formula	space group	case	method	remark	result
GaAl3P4	P-43m	Ge on P's site, an ordered alloy, with the pure elements as reservoirs	r²SCAN with HSE06 band edges	not checked against measurements	formation energy ΔE_f with the Fermi level at the center of the bandgap 2.23 eV; preferred defect charge q with the electron chemical potential at mid-gap -1 e
reaction 21/2 [AlH(CH3)2]2(g) + 3 [CuI]3(g) → Cu9Al4(s) + 8 Al(CH3)3(g) + 9 Al(CH3)2I(g) + 21/2 H2(g)	-	-	CCSD(T) with measured sublimation enthalpies and rev-vdW-DF2's formation energy of the solid	-	ΔH_rxn(298 K) -1.69 eV
interstitial B at the Σ3 (111)[1-10] symmetric tilt grain boundary in bcc Mo	-	one B atom per 0.17 nm² of boundary, pulled along its normal at 0 K with the lateral lattice held, 30-site bicrystal 4.5 Å across at its narrowest with boundaries 14 Å apart, strain counted from the clean bicrystal's length, tension positive	RPBE	not fully relaxed	axial stress at an applied strain of 21% 17.6 GPa; axial stress at an applied strain of 24% 17.6 GPa
alpha-quartz SiO₂	-	boron-lithium pair (B_Si–Liᵢ), charge -1, spin 1/2, about C1 symmetry, nucleus: O with 2 Si at 1.60 to 1.66 Å, 1.66 Å from the atom with the most spin	hybrid DFT (HSE06)	this charge is never the stable one	net p-electron spin within the atom's projector augmented-wave sphere 0.007 electrons
LiAl	Fd-3m	interstitial C next to a vacancy of Li	DFT (r2SCAN)	only metastable, as the same atoms are lower as a pair; another form has nearly the same energy	ΔV_rel, 256-site supercell 5.4 Å3; distance from the point-defect atom to the closest aluminum atom 1.92 Å; distance from the C defect atom to the center of the vacant site 1.64 Å
VC	Fm-3m	under [111] uniaxial tensile stress	DFT (r2SCAN)	not checked against measurements; run without spin, though a magnetic state lies lower at the highest stress; approximate; only a few wavevectors were tested	σ_true at first loss of stability (by phonon softening) 44.4 GPa; tensile ε_eng at instability onset 9.6 %
OH-terminated amorphous InGaZnO₄ (6.9 OH nm⁻²)	-	loss peak (mostly the O-H stretch of hydrogen-bonded OH bonded to Ga and In) in the infrared difference spectrum (after less before, reacting groups only, field normal to the surface, 20 cm-1 line width) of the step O-H* + WF6 → O-WF5* + HF, 1.2 nm² supercell	r²SCAN+rVV10	such values missed their lab check in r2SCAN+rVV10; one small patch, and a learned potential made the glass; the product may have lower forms	harmonic frequency 3369 1/cm
(0001)-oriented α-Al₂O₃ with a bare surface	-	band of the antisymmetric Al-O stretch of O bonded to three Al and Hf (mixed with the symmetric Hf-O stretch of O bonded to three Al and Hf; Al-O stretch of O bonded to three Al and Hf; one mode per cell) at the reacting site after the step HfCl4 → HfCl3* + Cl*, 1.4 nm² supercell	DFT (PBEsol)	other bonds also changed, which the equation doesn't show; the product may have lower forms	average length of the bonds undergoing the stretching vibration 1.810 Å
amorphous In-Ga-Zn oxide (In:Ga:Zn = 2:1:1)	-	Ga atom (bonded to 5 O; 3.37 Å from the defect) at an O vacancy with one H 3.1 Å away (charge -1; as H on metal; the missing O was bonded to 1 Ga and 2 Zn; the metals nearest to the vacant site are Zn at 1.6 Å, Ga at 1.6 Å, Zn at 2.2 Å, Zn at 2.6 Å and In at 3.3 Å)	LAK on r²SCAN geometries	such values missed their lab check; a learned potential made the glass; the structure isn't a minimum in HSE06; it may ionize in a larger cell; metals trap two of the electrons, and in HSE06 such forms are almost never as stable as charge +1	⁷¹Ga quadrupole coupling constant (C_Q) 14.2 MHz
beta-Si₃N₄	-	interstitial zinc atom, neutral charge state, isotropic average	PBEsol (partly with r²SCAN force constants) + T-matrix and Boltzmann transport	the same calculation in r2SCAN missed its lab check; this method makes the pure crystal's conductivity far too high; rough, as an atom is too loosely held to be harmonic	phononic thermal conductivity at 300 K with 1 × 10¹⁷ defects per cubic centimeter 163 W m⁻¹ K⁻¹; k_L (300 K, defect conc. 1e18 cm⁻³) 161 W m⁻¹ K⁻¹; lattice thermal conductivity at 300 K for a defect concentration of 1 × 10¹⁹ cm⁻³ 148 W m⁻¹ K⁻¹; κ_latt(300 K) at a defect concentration of 1×10²⁰ cm⁻³ 95.0 W m⁻¹ K⁻¹; 300 K lattice thermal conductivity at a defect density of 1E21 cm-3 35.5 W m⁻¹ K⁻¹
NiGe	Pnma	MnP-type cell with c > a > b, [100] shear loading on (010), otherwise stress-free	DFT (r2SCAN)	-	stiffness of the softest long-wavelength acoustic mode at a shear strain of 17.5% 10.9 GPa
H₃PO₄-assisted aqueous Si–N bond hydrolysis at Si(NH₂)₂-NH in the cyclic silicon nitride cluster model Si(NH₂)₂NH(SiH₂NH)₃	-	3 additional explicit water molecules, 1 M etchant, associative mechanism	ωB97M-V/SMD//B3LYP-D4	this method missed its lab check	relative Gibbs energy of intermediate 3 (adduct, 25 °C, separated reactants = 0) -17.9 kJ mol⁻¹; ΔG for forming the fourth intermediate, an adduct, from the isolated reactants at 25 °C -26.3 kJ mol⁻¹; ΔG of TS5 (Si–O cleavage) vs. separated reactants at 25 °C 3.6 kJ mol⁻¹; relative free energy ΔG of the adduct IM5 at 25 °C (separated reactants taken as zero) -52.1 kJ mol⁻¹; ΔG(TS6) vs. separated reactants, H transfer, T = 25 °C -24.2 kJ mol⁻¹; Gibbs free energy of intermediate 6 (adduct) relative to the separated reactants at 25 °C -30.7 kJ mol⁻¹
gas-phase ion-pair formation e⁻ + NiMe2(cod) → NiMe(cod)⁺ + CH3⁻ + e⁻	-	cod: 1,5-cyclooctadiene	ωB97M-V//ωB97X-D3(BJ)	not checked against measurements; a ground state's spin is unsure	thermochemical reaction threshold ΔE(0 K) 8.11 eV
clean monoclinic HfO₂(001) slab	-	surface Hf atom (bonded to 5 O, and to 2 F of the adsorbate; 1.1 Å below the adsorbate-free surface's top heavy atom) beside reacted NF3 (split into N (on O) and 3 × F (on Hf)), surface coverage 0.95 nm⁻²	r²SCAN+rVV10	the surface is metastable, as it has a lower form; other products may be lower	shortest Hf–O bond 2.00 Å; d_max(Hf–O) 2.28 Å; shortest surface–adsorbate Hf–F distance 2.09 Å; longest surface–adsorbate Hf–F bond 2.19 Å
S diffusion along the coincidence interface of Cu(111) with Si-terminated 3C-SiC(111)	-	matched at 13:9 surface cells, rotated by 13.9°, SiC strained by -1.4% and -1.4%	RPBE	the same calculation in r2SCAN missed its lab check; an idealized interface	segregation energy relative to the most stable site in bulk Cu (negative = favourable) -1.27 eV
H_O in a-InGaO (In:Ga = 1:1)	-	averaged over sites	DD-PBE0 + transition-state theory with r²SCAN prefactors	a learned potential made the glass; not checked against measurements; in r2SCAN it would probably ionise first at some sites; leaves out hops that are too fast for the theory, which lowers the mean	lg(k/s⁻¹) for the lowest-barrier H jump from metal to metal at 400 °C in charge state +1 1.4
reaction Ru(Me-amd)2* + O* → Ru(CH3NC(CH3)NCH2)(Me-amd)* + OH* on Ru(10-15)	-	Me-amd: N,N'-dimethylacetamidinate	harmonic transition-state theory on rev-vdW-DF2	this method missed its lab check on barriers; the barrier may be far too high, as the path may not begin at the reactant's lowest pose	log10(k_f/s⁻¹) at 200 °C, per site at unit coverages -4.8; log10(k_f/s⁻¹) at 300 °C, per site at unit coverages -1.8; log10(k_f/s⁻¹) at 400 °C, per site at unit coverages 0.3; log10 of the reverse rate constant in s⁻¹ at 300 °C, per site at unit coverages -0.5
hydroxylated wurtzite ZnO(0001) with a bridging OH density of 5.6 × 10¹⁴ cm⁻²	-	surface Zn atom (bonded to 5 O; 1.1 Å below the adsorbate-free surface's top heavy atom; one of 2 alike) beside intact adsorbed SiMe3(NMe2), surface coverage 0.92 nm⁻²	PBEsol ΔSCF on r²SCAN+rVV10 geometries	its lab check passed, but had no case like this; the slab has an unscreened polarization field; the slab's own field lowers the top's lines by roughly 0.2 eV against the substrate's; its calibration, in a metal, may not carry over; a bond of the surface opens	Zn 2p3/2 BE (vs. E_vac of the adsorbate-free surface, one-point calibration to experiment) 1024.19 eV
Ir(CH₂CHCH₂)₃(ads) → Ir(CH₂CHCH₂)₂(CH₂CCH₂)(ads) + H(ads) on Ir(111) at a CH₂CHCH₂ precoverage of 3.1 nm⁻²	-	1.61 nm² surface supercell	harmonic transition-state theory on optB88-vdW//rev-vdW-DF2	the same calculation in rev-vdW-DF2 missed its lab check on clean surfaces' barriers; may be too fast, as any rise to the separated fragments isn't counted	log10 of the rate constant of the forward reaction in s⁻¹ at 200 °C 7.2; log10 of the rate constant of the forward reaction in s⁻¹ at 300 °C 8.3; log10 of the rate constant of the forward reaction in s⁻¹ at 400 °C 9.2
AlSb	F-43m	recoiling Al atom, single 18.8 eV recoil along [-1 -0.72 0.65] in a 144-atom cell at 0 K, 4-fold Sb coordination, launched 11° from the vector to a bonded neighbour, initial line of flight passing 0.5 Å from the Sb atom 2.6 Å ahead	r²SCAN molecular dynamics	-	ΔE_pot at 409.02 fs (relative to the pristine crystal) 8.33 eV; ΔE_pot at 608.68 fs (relative to the pristine crystal) 10.89 eV; ΔE_pot at 910.6 fs (relative to the pristine crystal) 8.84 eV; ΔE_pot at 1368.36 fs (relative to the pristine crystal) 7.80 eV
Zr₂Si	I4/mcm	nitrogen-vacancy pair (Nᵢ–v_Zr)	DFT (r2SCAN)	not checked against measurements	defect formation energy relative to the lowest-energy N site at the Zr-rich limit where a native defect becomes spontaneous 4.95 eV; defect formation energy relative to the lowest-energy N site at the Si-rich limit where a native defect becomes spontaneous 2.71 eV; defect formation energy relative to the lowest-energy N site, with chemical potentials halfway between their extremes 3.71 eV
O interstitial near the amorphous HfO₂/amorphous InGa₃Zn₂O₈ interface	-	located 0.1 Å inside the amorphous HfO₂ layer from interface 2, coordinated by 1 In + 2 O at charge +2 and by 2 Ga + 1 In + 1 Zn at charge -2	hybrid DFT (HSE06)	one site in one model; the defect moves or rebonds away from this site; its depth differs with its charge; this method missed its lab check	isotropic part of the 17O hyperfine tensor at the atom with the largest spin, charge state +1 -54.7 MHz
InP	-	chromium-for-indium substitution, M_tot = 2 μ_B at q = +1, M_tot = 3 μ_B at q = 0	DD-r²SCAN	may be a broken-symmetry spin state; such values missed their lab check	ΔE_rel at q = +1, initial geometry q = 0 0.18 eV; Huang–Rhys factor in charge state +1, starting from the geometry of charge state 0 11; ħω_eff, charge state q = +1, along the +1/0 configuration coordinate 15 meV; ΔE_rel at q = 0, initial geometry q = +1 0.21 eV; Huang–Rhys factor in charge state 0, starting from the geometry of charge state +1 12; ħω_eff, charge state q = 0, along the +1/0 configuration coordinate 16 meV
clean TiN(100) surface	-	ordered monolayer of the carboxylic acid C13H23F3O2 (R-COOH → RCOO* + ½ H2, R = 12,12,12-trifluorododecyl)	BEEF-vdW on rev-vdW-DF2 geometries	this kind of calculation missed its lab check	surface coverage that minimizes the energy per molecule (out of 3.2, 3.74 and 4.48) 4.48 molecules/nm²